r²SCAN+rVV10//rev-vdW-DF2 run on the reaction CH2C(O)CHCHCHC* → CH2C(O)CCHCHC* + H* on Pt(111) (remark: not checked against measurements) finished: reaction energy with each species adsorbed separately = 0.11 eV
DD-PBE0 run on interstitial H in amorphous In-Al oxide (In:Al = 2:1) (remark: a learned potential made the glass; not checked against measurements) finished: SD over sites of the (+1/-1) CTL (hydridic H only at q = -1) = 0.17 eV
r²SCAN+rVV10 run on amorphous-phase WO3, reaction W-O + H2 → W-H + H-O of one molecule with one W-O bond, at one 1.7 Å bond picked for a low product, with the attacked W bonded to 4 O, and the leaving O to 1 W (remark: barely checked against measurements; a learned potential made the glass; its cells are open ones, with large voids; probably about 0.2 eV too low, to judge by coupled cluster on molecules; the search is unsure in glasses with a metal; reducing the cations instead may be far more favourable; the attacked bond doesn't fully break) finished: energy of the activated complex relative to the free gas and the bare glass = 1.32 eV, reaction barrier measured from the molecule's most stable state beside the bond = 1.42 eV
DFT (r2SCAN) run on Zr (P63/mmc, No. 194), bismuth substitutional finished: Bi magnetic moment = 0 μB, relaxation volume = -0.9 Å^3, nearest Bi–Zr separation = 3.19 Å
PBEsol ΔSCF on r²SCAN+rVV10 geometries run on bare monoclinic ZrO2(-111), O atom (bonded to H and C, and to Zr of the surface; donating an H bond to O) of intact adsorbed CF3COOH, coverage 0.75 per nm² (remark: not checked against measurements; at best metastable, as a reacted form is lower; a bond of the surface opens) finished: O 1s BE shift (ref. O bound to H and C in CF3COOH gas) = -3.37 eV
RPBE run on MoB (I41/amd) (remark: not checked against measurements) finished: λ_e-ph = 0.397, electron–phonon transport coupling parameter λ_tr for current along a = 0.429, c-axis transport electron–phonon coupling constant = 0.385, Allen-Dynes logarithmic average phonon frequency = 30.4 meV
r²SCAN ΔSCF on r²SCAN+rVV10 geometries run on pristine Cu(111), C atom (bonded to 2 H, N and C; one of 2 alike) of intact adsorbed HNEt2, areal coverage of 1.14 per square nanometer (remark: not checked against measurements) finished: initial-state part of the C 1s shift (relative to C bonded to 2 H, N and C in gaseous HNEt2, after adding the adsorbate-free surface's work function) = 1.62 eV
CCSD(T) with measured sublimation enthalpies and rev-vdW-DF2's formation energy of the solid run on reaction Ti(C6H6)2(g) + SiH3CH3(g) → TiSi(s) + 19/9 C6H6(g) + 2 H2(g) + 1/3 CH4(g) finished: change in enthalpy on reaction, ΔH, at 298 K = -1.20 eV
HSE06 ΔSCF run on HfO2/SiO2 gate stack on Si0.75Ge0.25(001) biaxially strained to Si, Si atom (bonded to 1 O at 1.61 Å, 1 Br at 2.23 Å and 2 Ge at 2.36 to 2.37 Å; bonded to the added Br; 0.4 Å into the Si0.75Ge0.25 from the Si0.75Ge0.25/SiO2 interface at the channel's lower face) at a Si dangling bond (backed by two Ge and one O) with added Br (charge 0; 0.6 Å into the amorphous SiO2 from the Si0.75Ge0.25/SiO2 interface at the channel's lower face) in a stack (remark: atoms' shifts narrowly missed their lab check; one small model of the interface; the alloy is an ordered stand-in; the frozen core made Si's shifts 12% too large in test molecules) finished: Si 2p core-level shift relative to the mean binding energy inside defect-free Si0.75Ge0.25 = 1.70 eV
DFT (r2SCAN) run on O vacancy near the interface of HfO2 on SiO2 on Si(110), 4.8 Å into the amorphous HfO2 from interface 2, the first interface of SiO2 with HfO2, total charge +1, reaction: H in the O vacancy → the vacancy + H on a nearby anion (remark: one path at one site in one model; the products have a lower arrangement; not checked against measurements) finished: E_a,rev = 0.16 eV, ΔE_rxn = 2.69 eV
HSE06 on r²SCAN geometries run on a-GaZnO (Ga:Zn = 2:1), O atom (bonded to 2 Ga and 1 Zn; 3.90 Å from the defect) at an O vacancy holding one H (charge -1; as H on metal; the missing O was bonded to 2 Ga and 2 Zn; nearest metals Ga at 1.8 Å, Zn at 2.1 Å, Zn at 2.1 Å, Ga at 2.4 Å and Ga at 3.3 Å) (remark: such values missed their lab check; a learned potential made the glass; metals trap two of the electrons; includes a lasting rearrangement of the glass) finished: ¹⁷O quadrupolar coupling constant C_Q = 5.13 MHz
HSE06 on r²SCAN geometries run on a-InZnO (In:Zn = 1:5), O atom (bonded to 3 In and 1 Zn; 3.08 Å from the defect) at interstitial H (charge -1; as a hydroxyl; nearest metals Zn at 2.4 Å, Zn at 2.5 Å, Zn at 2.7 Å, Zn at 2.8 Å and In at 2.8 Å) (remark: such values missed their lab check; a learned potential made the glass; it may ionize in a larger cell; metals trap two of the electrons, and in HSE06 such forms are almost never as stable as charge +1; includes a lasting rearrangement of the glass) finished: ¹⁷O quadrupolar coupling constant C_Q = -2.53 MHz
r²SCAN on PBEsol geometries run on RuAl (Pm-3m), randomly placed Nb atoms on Al sites, 2.8 per 100 lattice sites, or 6% of the Al sites finished: DOS at E_F = 0.74 states/(eV atom)
r²SCAN+rVV10//rev-vdW-DF2 run on AlClI2 adsorbed on Al-terminated Ni2Al3(10-11) (remark: the same calculation in rev-vdW-DF2 missed its lab check on binding energies) finished: G_ads (harmonic), 10 Pa, 200 °C = -1.60 eV, G_ads (harmonic), 10 Pa, 300 °C = -1.33 eV, G_ads (harmonic), 10 Pa, 400 °C = -1.07 eV
ωB97M-V//ωB97X-D3(BJ) run on gas-phase ion-pair formation e⁻ + CoCp(thf) → Co(thf)⁺ + Cp⁻ + e⁻, thf: tetrahydrofuran (remark: not checked against measurements) finished: thermodynamic threshold (T = 0 K) = 7.26 eV
HSE06 on r²SCAN geometries run on amorphous InGaZnO4, O atom (bonded to 1 Ga and 2 Zn; to 1 In, 1 Ga and 2 Zn without the defect; 2.86 Å from the defect) at an O vacancy holding one H (charge -1; as H on metal; the missing O was bonded to 1 In, 1 Ga and 1 Zn; nearest metals Zn at 1.7 Å, In at 1.9 Å, Ga at 2.3 Å, Ga at 2.6 Å and Ga at 3.1 Å) (remark: such values missed their lab check; a learned potential made the glass; it may ionize in a larger cell; metals trap two of the electrons, and in HSE06 such forms are almost never as stable as charge +1; the sign means little, as η is near 1) finished: ¹⁷O quadrupolar coupling constant C_Q = 4.53 MHz
r²SCAN molecular dynamics run on BN, knocked-on nitrogen atom, h-BN structure, bonded to 3 B, 192-atom cell, 0 K, r2SCAN+rVV10 lattice parameters, PKA direction [1 -0.27 -0.73 -0.74] in four-index notation, 64° off-bond, 0.7 Å impact parameter on the B atom 4.0 Å ahead, individual trajectory, recoil energy 29.7 eV finished: primary knock-on atom (PKA) kinetic energy E_k at a simulation time of 2.78 fs = 26.71 eV, primary knock-on atom (PKA) kinetic energy E_k at a simulation time of 3.91 fs = 24.88 eV, primary knock-on atom (PKA) kinetic energy E_k at a simulation time of 5.08 fs = 23.00 eV, primary knock-on atom (PKA) kinetic energy E_k at a simulation time of 8.18 fs = 17.90 eV, primary knock-on atom (PKA) kinetic energy E_k at a simulation time of 11.67 fs = 14.01 eV, primary knock-on atom (PKA) kinetic energy E_k at a simulation time of 17.34 fs = 8.86 eV
HISS run on an O vacancy near the interface of amorphous HfO2 on amorphous Al2O3, 5.0 Å into the amorphous Al2O3 from interface 1, at a site bonded to 3 Al, Fermi level at the VBM of amorphous HfO2, against O2 molecules (remark: one site in one model; includes a wider rearrangement of the stack; not converged with the cell's size; an unsure charge correction; not checked against measurements) finished: ΔE_f, charge state +1 = 3.26 eV
DFT (r2SCAN) run on GaAs (F-43m, No. 216), Ge_Ga at the As-core Lomer edge dislocation, Burgers vector 1/2⟨110⟩, line along ⟨110⟩, glide plane (001), core structure: 5/7 ring, one defect per 16.0 Å of line (remark: this method missed its lab check in Si; the clean dislocation would itself be charged; includes the potential of a charged line, which depends on the cell; the crystal between the cell's cores is strongly sheared) finished: defect–dislocation interaction energy at defect charge q = +1, with attraction counted as positive = 0.03 eV
optB86b-vdW on r²SCAN geometries run on TaN (P-6m2), dissolved Hf, rich limits set by the pure elements or spontaneous vacancies, ignoring other compounds (remark: the same calculation in r2SCAN missed its lab check) finished: equilibrium E_a for Ta-vacancy-assisted diffusion from the ground-state site, Ta-rich = 7.17 eV, activation energy for Ta-vacancy-mediated diffusion at equilibrium under N-rich conditions, referenced to the most stable site = 4.50 eV
PBEsol (partly with r²SCAN force constants) + T-matrix and Boltzmann transport run on argutite (GeO2), carbon replacing oxygen, orientation-averaged, 1E20 defects/cm3, defect charge -1 e, 1 unpaired e⁻, free-carrier scattering not included (remark: the same calculation in r2SCAN missed its lab check on dopants that give free carriers; the defect's scattering is probably a little low; leaves out scattering by the defect's spin or reorientation) finished: phonon thermal conductivity at 300 K with defect-induced force-constant changes but no mass difference = 41.0 W m⁻¹ K⁻¹
B2GP-PLYP-D3(BJ)//ωB97X-D3(BJ) run on gas-phase dissociative electron attachment e⁻ + PtCp2 → PtCp⁻ + Cp (remark: not checked against measurements) finished: thermodynamic threshold (T = 0 K) = 2.09 eV
ωB97X-D3(BJ) run on gaseous Al(CH3)ClF finished: dipole moment = 2.23 D
harmonic transition-state theory on optB88-vdW//rev-vdW-DF2 run on the reaction SiH3CH3* → CH3* + SiH3* on Si-terminated Mo3Si(110) precovered with 5.9 I per nm², 1.35 nm² cell (remark: the same calculation in rev-vdW-DF2 missed its lab check on clean surfaces' barriers; the layer rearranges into a higher form than its reference, and a lower one may exist) finished: decadic logarithm of the forward rate coefficient in s⁻¹ at 200 °C = -9.3, decadic logarithm of the forward rate coefficient in s⁻¹ at 300 °C = -6.1, decadic logarithm of the forward rate coefficient in s⁻¹ at 400 °C = -3.8, log10 of the reactive uptake coefficient at 300 °C, excluding site blocking by the layer = -18.4